Simulation summary

We ran r2SCAN+rVV10 on initially bare Cu(100), after adsorbing 1.0 Cl per nm² (1.01 nm² cell) (remark: from a provisional projection) and found that its mean Cl-Cu ICOHP (added Cl bonded to 4 Cu) is -0.91 eV and its mean Cl-Cu bond order ICOBI (added Cl bonded to 4 Cu) is 0.12.